Computed values

2-manganese tetraphosphide (No. 2); r2SCAN; band gap's slope at 300 K: -0.24 meV/K; band gap's zero point shift: -83 meV; band gap's shift at 300 K: -120 meV; band gap's change from 0 to 300 K: -37 meV; mean electronic permittivity: 16.80
Mg2FeH6 (Fm-3m); r2SCAN; band gap's slope at 300 K (by vibrations at a fixed lattice): -0.53 meV/K; band gap's zero point shift (by vibrations at a fixed lattice): -484 meV; band gap's shift at 300 K (by vibrations at a fixed lattice): -562 meV
ordered Sn₀.₂₅Ge₀.₇₅O₂ (No. 71); r2SCAN; band gap's slope at 300 K (by thermal expansion): -0.19 meV/K; band gap's zero point shift (by thermal expansion): -95 meV; band gap's shift at 300 K (by thermal expansion): -122 meV
ZnAl2Te2Se2 (C2); r2SCAN; band gap's slope at 300 K (by thermal expansion): -0.02 meV/K; band gap's zero point shift (by thermal expansion): -3 meV; band gap's shift at 300 K (by thermal expansion): -5 meV